First-principles data

1. tetragonal Sc2In3 [P4/m]: GGA-PBEsol density of states N(E) averaged over approximately E_F ± 0.4 eV 0.702 states/eV per atom
2. rhombohedral Mg5Al9 [R-3m], neutral antisite Mg on the Al sublattice (Mg_Al) (site 2 of 3), 56-atom cell: GGA-PBEsol density of states N(E) averaged over approximately E_F ± 0.4 eV 0.418 states/eV per atom
3. rhombohedral Ni6AgS8 [R-3]: HSE12s density of states N(E) averaged over approximately E_F ± 0.4 eV 0.400 states/eV per atom
4. orthorhombic Hf5Ru6Sn [Immm], substitutional Sc impurity at the Hf site (Sc_Hf) (site 2 of 3), 10% Sc: GGA-PBEsol density of states N(E) averaged over approximately E_F ± 0.4 eV 0.207 states/eV per atom
5. ScCu3Ga2 [P63/mmc]: HSE density of states N(E) averaged over approximately E_F ± 0.4 eV 0.279 states/eV per atom
6. YAg8Al4 [C2/m], Li substituting for Ag (12-fold site), 1 in 16: GGA-PBEsol density of states N(E) averaged over approximately E_F ± 0.4 eV 0.345 states/eV per atom
7. trigonal Ca3AuIn3Ge2 [P31m], neutral In vacancy (V_In), 27-atom cell: GGA-PBEsol density of states N(E) averaged over approximately E_F ± 0.4 eV 0.293 states/eV per atom
8. tetragonal ScZr2InN [P4/mmm], neutral In vacancy (V_In), 30-atom cell: HSE density of states N(E) averaged over approximately E_F ± 0.4 eV 0.472 states/eV per atom
9. hexagonal TaWCN [P-6m2], neutral Ta vacancy (V_Ta), 32-atom cell: GGA-PBEsol density of states N(E) averaged over approximately E_F ± 0.4 eV 0.244 states/eV per atom
10. trigonal Ti4CuAl3 [P3m1], substitutional In impurity at the Al site (In_Al) (next to 9 Al and 3 Cu), 1 in 12: r²SCAN density of states N(E) averaged over approximately E_F ± 0.4 eV 0.813 states/eV per atom
11. tetragonal Cu15In4 [P4/mmm], substitutional Pb impurity at the In site (Pb_In) (site 1 of 2), 12.5% Pb: GGA-PBEsol (remark: doubtful) density of states N(E) averaged over approximately E_F ± 0.4 eV 0.338 states/eV per atom
12. cubic tantalum metal (Ta) [Im-3m], Sc substitutional (Sc_Ta), 1 in 32: r2SCAN+SOC density of states N(E) averaged over approximately E_F ± 0.4 eV 1.304 states/eV per atom